formula & space group & theory & result \\
\hline
Sc2Mo2Ge2C & C2/m & DFT (r2SCAN) & resistivity–mean free path product along the worst axis 44.4 ×10⁻¹⁶ Ω m² \\
Ca1 Pt2 Si1 Sn1 & P4/nmm & DFT (r2SCAN) & modulus of elasticity in shear 34.6 GPa; E 94.6 GPa; transverse contraction ratio 0.37; ρ_calc 9.80 g cm⁻³; inverse volume compressibility 117 GPa; universal anisotropy 0.45 \\
Ca1 F5 In1 & Immm & r²SCAN shifted to the HSE06 gap & E_onset (direct absorption, α = 1/μm) 7.79 eV; computed absorption threshold measured from the band-gap energy 0.43 eV; E_onset (direct absorption, α = 10/μm) 8.42 eV; direct-transition absorption coefficient α(589 nm) 0.00 per μm; maximum theoretical PV efficiency for a 0.5-micrometer-thick absorber (direct absorption only) 0.0 % \\
Na4CeY3S8 & R-3m & DFT (r2SCAN) & cell volume per atom 23 A^3/atom \\
La2 N6 Sr1 Ta2 & I4/mmm & r²SCAN with spin–orbit coupling & valence-band spin splitting Δv 0.00 meV; spin-splitting coefficient αVB 0.00 eV Å; conduction-band spin splitting 0.00 meV; conduction-band spin-splitting coefficient α 0.00 eV Å \\
Ca1 Ga2 Pt2 Sr1 & P-3m1 & DFT (r2SCAN) & g(EF) 0.54 per eV per atom \\
C4H6ON2S2 & P-1 & r²SCAN+rVV10 & nearest-neighbour H–N distance 1.03 angstrom; nearest-neighbour C–H distance 1.09 angstrom; nearest-neighbour C–N distance 1.30 angstrom; nearest-neighbour C–O distance 1.31 angstrom; nearest-neighbour C–S distance 1.67 angstrom \\
RaFeAsO & P4/nmm & hybrid DFT (HSE06) & computed band gap 0.0 eV \\
Y5NiAg4 & P4/mmm & DFT (r2SCAN) & electric field gradient Vzz at Ni 0.41 ×10²¹ V/m²; EFG asymmetry parameter η at the Ni site 0.00; Ni NQCC (absolute value) 1.62 MHz; max. NQR freq. (Ni) 0.809 MHz \\
Ga2 La1 Ni1 Ru1 & I-4m2 & DFT (r2SCAN) & computed band gap 0.0 eV \\
alpha-BP3N6 & - & DFT (r2SCAN) & electron density-of-states effective mass 6.1 m_e; Nc at 300 K 3.7e+20 cm^-3; gap to the next-higher conduction band 0.00 eV; effective mass of holes 2.8 m_e; mh* (DOS) 5.9 m_e; effective density of states in the valence band at 300 K 3.6e+20 cm^-3 \\
Cu2 Ge2 Tb1 & I4/mmm & DFT (r2SCAN) & free-carrier plasma frequency 4.88 eV; rms Fermi velocity ⟨v_F²⟩^(1/2) 8.05 ×10⁵ m/s; electrical resistivity times electron MFP 17.3 ×10⁻¹⁶ Ω m²; minimum plasma frequency 4.71 eV; maximum plasma frequency 4.97 eV; ρ0λ along the best axis 16.0 ×10⁻¹⁶ Ω m² \\